the gas-phase ligand exchange Hf(C2H5)2F2 + Zn(C2H5)2 → Hf(C2H5)3F + Zn(C2H5)F was studied in collision-limit rate theory on PW6B95-D3(BJ)//ωB97X-D3(BJ) (remark: not checked against measurements; no saddle was found, and the real rate may be far lower; one step's saddle wasn't found in DFT), where its log10 of an upper limit on the rate constant (cm³ molecule⁻¹ s⁻¹) at 100 °C in the high-pressure limit equals -26.8, its log10 of an upper limit on the rate constant (cm³ molecule⁻¹ s⁻¹) at 200 °C in the high-pressure limit equals -23.3, its log10 of an upper limit on the rate constant (cm³ molecule⁻¹ s⁻¹) at 300 °C in the high-pressure limit equals -20.9 and its log10 of an upper limit on the rate constant (cm³ molecule⁻¹ s⁻¹) at 400 °C in the high-pressure limit equals -19.2. Within collision-limit rate theory on PBE0-D3(BJ)//ωB97X-D3(BJ), the gas-phase protonolysis ZnCl₂ + CH₃CH(CH₃)OH → Zn(CH₃CH(CH₃)O)Cl + HCl (remark: the same calculation in ωB97M-V missed its lab check on rates; no saddle was found, and the real rate may be far lower) is found to have a log10 of an upper limit on the rate constant (cm³ molecule⁻¹ s⁻¹) at 100 °C in the high-pressure limit of -22.2, a log10 of an upper limit on the rate constant (cm³ molecule⁻¹ s⁻¹) at 200 °C in the high-pressure limit of -19.6, a log10 of an upper limit on the rate constant (cm³ molecule⁻¹ s⁻¹) at 300 °C in the high-pressure limit of -17.9 and a log10 of an upper limit on the rate constant (cm³ molecule⁻¹ s⁻¹) at 400 °C in the high-pressure limit of -16.7. the gas-phase ligand exchange TiHI3 + BH3 → TiH2I2 + BH2I was studied in collision-limit rate theory on PW6B95-D3(BJ)//ωB97X-D3(BJ) (remark: not checked against measurements; no saddle was found, and the real rate may be far lower; the pair may be trapped as a complex), where its log10 of an upper limit on the rate constant (cm³ molecule⁻¹ s⁻¹) at 100 °C in the high-pressure limit equals -24.8, its log10 of an upper limit on the rate constant (cm³ molecule⁻¹ s⁻¹) at 200 °C in the high-pressure limit equals -21.2, its log10 of an upper limit on the rate constant (cm³ molecule⁻¹ s⁻¹) at 300 °C in the high-pressure limit equals -18.8 and its log10 of an upper limit on the rate constant (cm³ molecule⁻¹ s⁻¹) at 400 °C in the high-pressure limit equals -17.1. the gas-phase insertion Co(tmeda)Cl2 + SiF2 → Co(SiClF2)(tmeda)Cl (tmeda: tetramethylethylenediamine) was studied in collision theory for hard spheres 5 Å across (remark: not checked against measurements; no saddle was found, and the real rate may be far lower; may be far slower at low pressure), where its log10 of an upper limit on the rate constant (cm³ molecule⁻¹ s⁻¹) at 100 °C in the high-pressure limit equals -9.5, its log10 of an upper limit on the rate constant (cm³ molecule⁻¹ s⁻¹) at 200 °C in the high-pressure limit equals -9.5, its log10 of an upper limit on the rate constant (cm³ molecule⁻¹ s⁻¹) at 300 °C in the high-pressure limit equals -9.4 and its log10 of an upper limit on the rate constant (cm³ molecule⁻¹ s⁻¹) at 400 °C in the high-pressure limit equals -9.4. Within collision theory for hard spheres 5 Å across, the gas-phase reaction Mo(MeCp)(CO)(NO) + SiH(OSiH3)3 → MoH(Si(OSiH3)3)(MeCp)(CO)(NO) (second reactant: a molecular model of a hydride; surface modeled: silica) (remark: not checked against measurements; no saddle was found, and the real rate may be far lower; a second search found a slower path, over a saddle) is found to have a log10 of an upper limit on the rate constant (cm³ molecule⁻¹ s⁻¹) at 100 °C in the high-pressure limit of -9.7, a log10 of an upper limit on the rate constant (cm³ molecule⁻¹ s⁻¹) at 200 °C in the high-pressure limit of -9.6, a log10 of an upper limit on the rate constant (cm³ molecule⁻¹ s⁻¹) at 300 °C in the high-pressure limit of -9.6 and a log10 of an upper limit on the rate constant (cm³ molecule⁻¹ s⁻¹) at 400 °C in the high-pressure limit of -9.5. Within collision-limit rate theory on r2SCAN-D4//ωB97X-D3(BJ), the gas-phase ligand-exchange reaction ZrH₂F₂ + AlH₃ → ZrH₃F + AlH₂F (remark: not checked against measurements; no saddle was found, and the real rate may be far lower; the pair may be trapped as a complex) is found to have a log10 of an upper limit on the rate constant (cm³ molecule⁻¹ s⁻¹) at 100 °C in the high-pressure limit of -17.1, a log10 of an upper limit on the rate constant (cm³ molecule⁻¹ s⁻¹) at 200 °C in the high-pressure limit of -15.4, a log10 of an upper limit on the rate constant (cm³ molecule⁻¹ s⁻¹) at 300 °C in the high-pressure limit of -14.2 and a log10 of an upper limit on the rate constant (cm³ molecule⁻¹ s⁻¹) at 400 °C in the high-pressure limit of -13.4. the gas-phase ligand exchange YCl3 + Al(C2H5)3 → Y(C2H5)Cl2 + Al(C2H5)2Cl was studied in collision-limit rate theory on PBE0-D3(BJ)//ωB97X-D3(BJ) (remark: not checked against measurements; no saddle was found, and the real rate may be far lower; the pair may be trapped as a complex), where its log10 of an upper limit on the rate constant (cm³ molecule⁻¹ s⁻¹) at 100 °C in the high-pressure limit equals -15.5, its log10 of an upper limit on the rate constant (cm³ molecule⁻¹ s⁻¹) at 200 °C in the high-pressure limit equals -14.0, its log10 of an upper limit on the rate constant (cm³ molecule⁻¹ s⁻¹) at 300 °C in the high-pressure limit equals -13.0 and its log10 of an upper limit on the rate constant (cm³ molecule⁻¹ s⁻¹) at 400 °C in the high-pressure limit equals -12.3. Within collision-limit rate theory on CCSD(T)//ωB97X-D3(BJ), the gas-phase ligand-exchange reaction Sn(C₂H₅)Cl + Zn(C₂H₅)₂ → Sn(C₂H₅)₂ + Zn(C₂H₅)Cl (remark: not checked against measurements; no saddle was found, and the real rate may be far lower) is found to have a log10 of an upper limit on the rate constant (cm³ molecule⁻¹ s⁻¹) at 100 °C in the high-pressure limit of -10.0, a log10 of an upper limit on the rate constant (cm³ molecule⁻¹ s⁻¹) at 200 °C in the high-pressure limit of -10.1, a log10 of an upper limit on the rate constant (cm³ molecule⁻¹ s⁻¹) at 300 °C in the high-pressure limit of -10.1 and a log10 of an upper limit on the rate constant (cm³ molecule⁻¹ s⁻¹) at 400 °C in the high-pressure limit of -10.1. the vapor-phase conversion of InF₃ to In(N(CH₃)₂)F₂ by protonolysis with HN(CH₃)₂ (byproduct HF) was studied in collision-limit rate theory on PW6B95-D3(BJ)//ωB97X-D3(BJ) (remark: the same calculation in ωB97M-V missed its lab check on rates; no saddle was found, and the real rate may be far lower; the pair may be trapped as a complex), where its log10 of an upper limit on the rate constant (cm³ molecule⁻¹ s⁻¹) at 100 °C in the high-pressure limit equals -14.1, its log10 of an upper limit on the rate constant (cm³ molecule⁻¹ s⁻¹) at 200 °C in the high-pressure limit equals -13.3, its log10 of an upper limit on the rate constant (cm³ molecule⁻¹ s⁻¹) at 300 °C in the high-pressure limit equals -12.7 and its log10 of an upper limit on the rate constant (cm³ molecule⁻¹ s⁻¹) at 400 °C in the high-pressure limit equals -12.3. the gas-phase ligand-exchange reaction VCl₄ + BH₃ → VHCl₃ + BH₂Cl was studied in collision-limit rate theory on PBE0-D3(BJ)//ωB97X-D3(BJ) (remark: not checked against measurements; no saddle was found, and the real rate may be far lower; a second search found a slower path, over a saddle), where its log10 of an upper limit on the rate constant (cm³ molecule⁻¹ s⁻¹) at 100 °C in the high-pressure limit equals -11.7, its log10 of an upper limit on the rate constant (cm³ molecule⁻¹ s⁻¹) at 200 °C in the high-pressure limit equals -10.8, its log10 of an upper limit on the rate constant (cm³ molecule⁻¹ s⁻¹) at 300 °C in the high-pressure limit equals -10.1 and its log10 of an upper limit on the rate constant (cm³ molecule⁻¹ s⁻¹) at 400 °C in the high-pressure limit equals -9.7. the gas-phase abstraction Si(CH3)3(N(CH3)2) + Br → Si(CH2)(CH3)2(N(CH3)2) + HBr was studied in collision-limit rate theory on ωB97M-V//ωB97X-D3(BJ) (remark: no saddle was found, and the real rate may be far lower), where its log10 of an upper limit on the rate constant (cm³ molecule⁻¹ s⁻¹) at 100 °C in the high-pressure limit equals -17.0, its log10 of an upper limit on the rate constant (cm³ molecule⁻¹ s⁻¹) at 200 °C in the high-pressure limit equals -15.1, its log10 of an upper limit on the rate constant (cm³ molecule⁻¹ s⁻¹) at 300 °C in the high-pressure limit equals -13.7 and its log10 of an upper limit on the rate constant (cm³ molecule⁻¹ s⁻¹) at 400 °C in the high-pressure limit equals -12.8. Within collision-limit rate theory on ωB97M-V//ωB97X-D3(BJ), the gas-phase ligand-exchange reaction WBr₅ + Al(CH₃)₂Cl → WBr₄Cl + Al(CH₃)₂Br (remark: not checked against measurements; no saddle was found, and the real rate may be far lower; strong spin-orbit coupling is left out) is found to have a log10 of an upper limit on the rate constant (cm³ molecule⁻¹ s⁻¹) at 100 °C in the high-pressure limit of -9.9, a log10 of an upper limit on the rate constant (cm³ molecule⁻¹ s⁻¹) at 200 °C in the high-pressure limit of -9.8, a log10 of an upper limit on the rate constant (cm³ molecule⁻¹ s⁻¹) at 300 °C in the high-pressure limit of -9.8 and a log10 of an upper limit on the rate constant (cm³ molecule⁻¹ s⁻¹) at 400 °C in the high-pressure limit of -9.8. Within collision theory for hard spheres 5 Å across, the vapor-phase oxidative addition (OA) step PtCl₂(CO) + GeH₄ → PtH(GeH₃)Cl₂(CO) (remark: not checked against measurements; no saddle was found, and the real rate may be far lower; part of the path wasn't followed, so the barrier may be higher; one step's saddle wasn't found in DFT; may be far slower at low pressure) is found to have a log10 of an upper limit on the rate constant (cm³ molecule⁻¹ s⁻¹) at 100 °C in the high-pressure limit of -9.5, a log10 of an upper limit on the rate constant (cm³ molecule⁻¹ s⁻¹) at 200 °C in the high-pressure limit of -9.5, a log10 of an upper limit on the rate constant (cm³ molecule⁻¹ s⁻¹) at 300 °C in the high-pressure limit of -9.5 and a log10 of an upper limit on the rate constant (cm³ molecule⁻¹ s⁻¹) at 400 °C in the high-pressure limit of -9.4. Within collision-limit rate theory on PBE0-D3(BJ)//ωB97X-D3(BJ), the gas-phase ligand-exchange reaction AlHCl₂ + BH₃ → AlH₂Cl + BH₂Cl (remark: not checked against measurements; no saddle was found, and the real rate may be far lower; the pair may be trapped as a complex) is found to have a log10 of an upper limit on the rate constant (cm³ molecule⁻¹ s⁻¹) at 100 °C in the high-pressure limit of -16.4, a log10 of an upper limit on the rate constant (cm³ molecule⁻¹ s⁻¹) at 200 °C in the high-pressure limit of -14.7, a log10 of an upper limit on the rate constant (cm³ molecule⁻¹ s⁻¹) at 300 °C in the high-pressure limit of -13.7 and a log10 of an upper limit on the rate constant (cm³ molecule⁻¹ s⁻¹) at 400 °C in the high-pressure limit of -12.9. Within collision-limit rate theory on PBE0-D3(BJ)//ωB97X-D3(BJ), the gas-phase ligand exchange Sc(Me-amd)Cp2 + AlCl3 → Sc(Me-amd)CpCl + AlCpCl2 (Me-amd: N,N'-dimethylacetamidinate) (remark: not checked against measurements; no saddle was found, and the real rate may be far lower; the pair may be trapped as a complex) is found to have a log10 of an upper limit on the rate constant (cm³ molecule⁻¹ s⁻¹) at 100 °C in the high-pressure limit of -10.1, a log10 of an upper limit on the rate constant (cm³ molecule⁻¹ s⁻¹) at 200 °C in the high-pressure limit of -9.8, a log10 of an upper limit on the rate constant (cm³ molecule⁻¹ s⁻¹) at 300 °C in the high-pressure limit of -9.7 and a log10 of an upper limit on the rate constant (cm³ molecule⁻¹ s⁻¹) at 400 °C in the high-pressure limit of -9.6. Within collision-limit rate theory on ωB97M-V//ωB97X-D3(BJ), the gas-phase ligand-exchange reaction HfI₄ + Ga(CH₃)₃ → Hf(CH₃)I₃ + Ga(CH₃)₂I (remark: not checked against measurements; no saddle was found, and the real rate may be far lower) is found to have a log10 of an upper limit on the rate constant (cm³ molecule⁻¹ s⁻¹) at 100 °C in the high-pressure limit of -10.1, a log10 of an upper limit on the rate constant (cm³ molecule⁻¹ s⁻¹) at 200 °C in the high-pressure limit of -9.8, a log10 of an upper limit on the rate constant (cm³ molecule⁻¹ s⁻¹) at 300 °C in the high-pressure limit of -9.7 and a log10 of an upper limit on the rate constant (cm³ molecule⁻¹ s⁻¹) at 400 °C in the high-pressure limit of -9.6. Within collision-limit rate theory on PBE0-D3(BJ)//ωB97X-D3(BJ), the gas-phase conversion of RhCl(PF₃)₂ to Rh(OOH)(PF₃)₂ via protonolysis by H₂O₂ with release of HCl (remark: the same calculation in ωB97M-V missed its lab check on rates; no saddle was found, and the real rate may be far lower) is found to have a log10 of an upper limit on the rate constant (cm³ molecule⁻¹ s⁻¹) at 100 °C in the high-pressure limit of -14.9, a log10 of an upper limit on the rate constant (cm³ molecule⁻¹ s⁻¹) at 200 °C in the high-pressure limit of -13.9, a log10 of an upper limit on the rate constant (cm³ molecule⁻¹ s⁻¹) at 300 °C in the high-pressure limit of -13.3 and a log10 of an upper limit on the rate constant (cm³ molecule⁻¹ s⁻¹) at 400 °C in the high-pressure limit of -12.8. Within collision-limit rate theory on ωB97M-V//ωB97X-D3(BJ), the gas-phase conversion of Zr(NH₂)₂Cl₂ to Zr(NH₂)₃Cl via protonolysis by NH₃ with release of HCl (remark: this method missed its lab check on rates; no saddle was found, and the real rate may be far lower) is found to have a log10 of an upper limit on the rate constant (cm³ molecule⁻¹ s⁻¹) at 100 °C in the high-pressure limit of -22.7, a log10 of an upper limit on the rate constant (cm³ molecule⁻¹ s⁻¹) at 200 °C in the high-pressure limit of -19.9, a log10 of an upper limit on the rate constant (cm³ molecule⁻¹ s⁻¹) at 300 °C in the high-pressure limit of -18.0 and a log10 of an upper limit on the rate constant (cm³ molecule⁻¹ s⁻¹) at 400 °C in the high-pressure limit of -16.6. the gas-phase protolysis Ni(tmeda)Cl2 + (CH3)2NNH2 → Ni(CH3N(CH3)NH)(tmeda)Cl + HCl (tmeda: tetramethylethylenediamine) was studied in collision-limit rate theory on PW6B95-D3(BJ)//ωB97X-D3(BJ) (remark: the same calculation in ωB97M-V missed its lab check on rates; no saddle was found, and the real rate may be far lower; a ground state's spin is unsure), where its log10 of an upper limit on the rate constant (cm³ molecule⁻¹ s⁻¹) at 100 °C in the high-pressure limit equals -29.2, its log10 of an upper limit on the rate constant (cm³ molecule⁻¹ s⁻¹) at 200 °C in the high-pressure limit equals -25.4, its log10 of an upper limit on the rate constant (cm³ molecule⁻¹ s⁻¹) at 300 °C in the high-pressure limit equals -22.9 and its log10 of an upper limit on the rate constant (cm³ molecule⁻¹ s⁻¹) at 400 °C in the high-pressure limit equals -21.1. the gas-phase ligand exchange MoH3Cl2 + BH3 → MoH4Cl + BH2Cl was studied in collision-limit rate theory on CCSD(T)//ωB97X-D3(BJ) (remark: not checked against measurements; no saddle was found, and the real rate may be far lower; the pair may lose H2 instead), where its log10 of an upper limit on the rate constant (cm³ molecule⁻¹ s⁻¹) at 100 °C in the high-pressure limit equals -17.1, its log10 of an upper limit on the rate constant (cm³ molecule⁻¹ s⁻¹) at 200 °C in the high-pressure limit equals -15.3, its log10 of an upper limit on the rate constant (cm³ molecule⁻¹ s⁻¹) at 300 °C in the high-pressure limit equals -14.0 and its log10 of an upper limit on the rate constant (cm³ molecule⁻¹ s⁻¹) at 400 °C in the high-pressure limit equals -13.2. the gas-phase ligand exchange Co(tmeda)Cl2 + Al(CH3)3 → Co(tmeda)(CH3)Cl + Al(CH3)2Cl (tmeda: tetramethylethylenediamine) was studied in collision-limit rate theory on PBE0-D3(BJ)//ωB97X-D3(BJ) (remark: not checked against measurements; no saddle was found, and the real rate may be far lower), where its log10 of an upper limit on the rate constant (cm³ molecule⁻¹ s⁻¹) at 100 °C in the high-pressure limit equals -13.1, its log10 of an upper limit on the rate constant (cm³ molecule⁻¹ s⁻¹) at 200 °C in the high-pressure limit equals -12.1, its log10 of an upper limit on the rate constant (cm³ molecule⁻¹ s⁻¹) at 300 °C in the high-pressure limit equals -11.4 and its log10 of an upper limit on the rate constant (cm³ molecule⁻¹ s⁻¹) at 400 °C in the high-pressure limit equals -11.0. the reaction of gaseous AlHF₂ with AlH₃ to give two molecules of AlH₂F was studied in collision-limit rate theory on r2SCAN-D4//ωB97X-D3(BJ) (remark: not checked against measurements; no saddle was found, and the real rate may be far lower; the pair may be trapped as a complex), where its log10 of an upper limit on the rate constant (cm³ molecule⁻¹ s⁻¹) at 100 °C in the high-pressure limit equals -9.4, its log10 of an upper limit on the rate constant (cm³ molecule⁻¹ s⁻¹) at 200 °C in the high-pressure limit equals -9.4, its log10 of an upper limit on the rate constant (cm³ molecule⁻¹ s⁻¹) at 300 °C in the high-pressure limit equals -9.4 and its log10 of an upper limit on the rate constant (cm³ molecule⁻¹ s⁻¹) at 400 °C in the high-pressure limit equals -9.3. Within collision-limit rate theory on r2SCAN-D4//ωB97X-D3(BJ), the gas-phase conversion of Mo(NH₂)₂Cl₂ to Mo(NH₂)₃Cl via protonolysis by NH₃ with release of HCl (remark: the same calculation in ωB97M-V missed its lab check on rates; no saddle was found, and the real rate may be far lower; the pair may be trapped as a complex) is found to have a log10 of an upper limit on the rate constant (cm³ molecule⁻¹ s⁻¹) at 100 °C in the high-pressure limit of -20.5, a log10 of an upper limit on the rate constant (cm³ molecule⁻¹ s⁻¹) at 200 °C in the high-pressure limit of -18.1, a log10 of an upper limit on the rate constant (cm³ molecule⁻¹ s⁻¹) at 300 °C in the high-pressure limit of -16.5 and a log10 of an upper limit on the rate constant (cm³ molecule⁻¹ s⁻¹) at 400 °C in the high-pressure limit of -15.4. the gas-phase ligand-exchange reaction ScHBr₂ + SiH₄ → ScH₂Br + SiH₃Br was studied in collision-limit rate theory on ωB97M-V//ωB97X-D3(BJ) (remark: not checked against measurements; no saddle was found, and the real rate may be far lower), where its log10 of an upper limit on the rate constant (cm³ molecule⁻¹ s⁻¹) at 100 °C in the high-pressure limit equals -28.3, its log10 of an upper limit on the rate constant (cm³ molecule⁻¹ s⁻¹) at 200 °C in the high-pressure limit equals -24.0, its log10 of an upper limit on the rate constant (cm³ molecule⁻¹ s⁻¹) at 300 °C in the high-pressure limit equals -21.3 and its log10 of an upper limit on the rate constant (cm³ molecule⁻¹ s⁻¹) at 400 °C in the high-pressure limit equals -19.3. the gas-phase protolysis ScBrF2 + HF → ScF3 + HBr was studied in collision-limit rate theory on ωB97M-V//ωB97X-D3(BJ) (remark: this method missed its lab check on rates; no saddle was found, and the real rate may be far lower), where its log10 of an upper limit on the rate constant (cm³ molecule⁻¹ s⁻¹) at 100 °C in the high-pressure limit equals -9.3, its log10 of an upper limit on the rate constant (cm³ molecule⁻¹ s⁻¹) at 200 °C in the high-pressure limit equals -9.3, its log10 of an upper limit on the rate constant (cm³ molecule⁻¹ s⁻¹) at 300 °C in the high-pressure limit equals -9.2 and its log10 of an upper limit on the rate constant (cm³ molecule⁻¹ s⁻¹) at 400 °C in the high-pressure limit equals -9.2. the gas-phase protolysis Cu(dmap)2 + H2O2 → Cu(dmap)(OOH) + Hdmap (Hdmap: 1-dimethylamino-2-propanol, dmap: 1-dimethylamino-2-propoxide) was studied in collision-limit rate theory on PBE0-D3(BJ)//ωB97X-D3(BJ) (remark: the same calculation in ωB97M-V missed its lab check on rates; no saddle was found, and the real rate may be far lower), where its log10 of an upper limit on the rate constant (cm³ molecule⁻¹ s⁻¹) at 100 °C in the high-pressure limit equals -15.8, its log10 of an upper limit on the rate constant (cm³ molecule⁻¹ s⁻¹) at 200 °C in the high-pressure limit equals -13.9, its log10 of an upper limit on the rate constant (cm³ molecule⁻¹ s⁻¹) at 300 °C in the high-pressure limit equals -12.7 and its log10 of an upper limit on the rate constant (cm³ molecule⁻¹ s⁻¹) at 400 °C in the high-pressure limit equals -11.8. Within collision-limit rate theory on r2SCAN-D4//ωB97X-D3(BJ), the gas-phase ligand exchange HfH2F2 + AlH3 → HfH3F + AlH2F (remark: not checked against measurements; no saddle was found, and the real rate may be far lower; the pair may be trapped as a complex) is found to have a log10 of an upper limit on the rate constant (cm³ molecule⁻¹ s⁻¹) at 100 °C in the high-pressure limit of -17.3, a log10 of an upper limit on the rate constant (cm³ molecule⁻¹ s⁻¹) at 200 °C in the high-pressure limit of -15.5, a log10 of an upper limit on the rate constant (cm³ molecule⁻¹ s⁻¹) at 300 °C in the high-pressure limit of -14.3 and a log10 of an upper limit on the rate constant (cm³ molecule⁻¹ s⁻¹) at 400 °C in the high-pressure limit of -13.5. the gas-phase protolysis Sc(OH)2Cl + H2O → Sc(OH)3 + HCl was studied in collision-limit rate theory on PW6B95-D3(BJ)//ωB97X-D3(BJ) (remark: the same calculation in ωB97M-V missed its lab check on rates; no saddle was found, and the real rate may be far lower; a structure keeps a stray imaginary mode), where its log10 of an upper limit on the rate constant (cm³ molecule⁻¹ s⁻¹) at 100 °C in the high-pressure limit equals -16.6, its log10 of an upper limit on the rate constant (cm³ molecule⁻¹ s⁻¹) at 200 °C in the high-pressure limit equals -15.0, its log10 of an upper limit on the rate constant (cm³ molecule⁻¹ s⁻¹) at 300 °C in the high-pressure limit equals -14.0 and its log10 of an upper limit on the rate constant (cm³ molecule⁻¹ s⁻¹) at 400 °C in the high-pressure limit equals -13.3. Within collision-limit rate theory on ωB97M-V//ωB97X-D3(BJ), the gas-phase conversion of Al(OH)₂F to Al(OH)₃ via protonolysis by H₂O with release of HF (remark: this method missed its lab check on rates; no saddle was found, and the real rate may be far lower) is found to have a log10 of an upper limit on the rate constant (cm³ molecule⁻¹ s⁻¹) at 100 °C in the high-pressure limit of -16.4, a log10 of an upper limit on the rate constant (cm³ molecule⁻¹ s⁻¹) at 200 °C in the high-pressure limit of -15.0, a log10 of an upper limit on the rate constant (cm³ molecule⁻¹ s⁻¹) at 300 °C in the high-pressure limit of -14.1 and a log10 of an upper limit on the rate constant (cm³ molecule⁻¹ s⁻¹) at 400 °C in the high-pressure limit of -13.4. the gas-phase ligand exchange Hf(N(CH3)2)3Cp + Zn(C2H5)2 → Hf(N(CH3)2)2(C2H5)Cp + Zn(N(CH3)2)(C2H5) was studied in collision-limit rate theory on ωB97M-V//ωB97X-D3(BJ) (remark: not checked against measurements; no saddle was found, and the real rate may be far lower; one step's saddle wasn't found in DFT), where its log10 of an upper limit on the rate constant (cm³ molecule⁻¹ s⁻¹) at 100 °C in the high-pressure limit equals -18.4, its log10 of an upper limit on the rate constant (cm³ molecule⁻¹ s⁻¹) at 200 °C in the high-pressure limit equals -16.4, its log10 of an upper limit on the rate constant (cm³ molecule⁻¹ s⁻¹) at 300 °C in the high-pressure limit equals -15.1 and its log10 of an upper limit on the rate constant (cm³ molecule⁻¹ s⁻¹) at 400 °C in the high-pressure limit equals -14.2. Within collision-limit rate theory on r2SCAN-D4//ωB97X-D3(BJ), the gas-phase ligand-exchange reaction TiHF₃ + AlH₃ → TiH₂F₂ + AlH₂F (remark: not checked against measurements; no saddle was found, and the real rate may be far lower; one step's saddle wasn't found in DFT) is found to have a log10 of an upper limit on the rate constant (cm³ molecule⁻¹ s⁻¹) at 100 °C in the high-pressure limit of -14.1, a log10 of an upper limit on the rate constant (cm³ molecule⁻¹ s⁻¹) at 200 °C in the high-pressure limit of -12.8, a log10 of an upper limit on the rate constant (cm³ molecule⁻¹ s⁻¹) at 300 °C in the high-pressure limit of -12.0 and a log10 of an upper limit on the rate constant (cm³ molecule⁻¹ s⁻¹) at 400 °C in the high-pressure limit of -11.5. Within collision-limit rate theory on PW6B95-D3(BJ)//ωB97X-D3(BJ), the gas-phase ligand exchange HfH3I + BH3 → HfH4 + BH2I (remark: not checked against measurements; no saddle was found, and the real rate may be far lower; the pair may be trapped as a complex) is found to have a log10 of an upper limit on the rate constant (cm³ molecule⁻¹ s⁻¹) at 100 °C in the high-pressure limit of -27.8, a log10 of an upper limit on the rate constant (cm³ molecule⁻¹ s⁻¹) at 200 °C in the high-pressure limit of -23.9, a log10 of an upper limit on the rate constant (cm³ molecule⁻¹ s⁻¹) at 300 °C in the high-pressure limit of -21.4 and a log10 of an upper limit on the rate constant (cm³ molecule⁻¹ s⁻¹) at 400 °C in the high-pressure limit of -19.6.